Simulation summary

PET-OMat-S (machine-learned potential) predicts that Hf2SiGeTe8 (Pmmm, No. 47) has a cell volume per atom of 31.9 Å³/atom.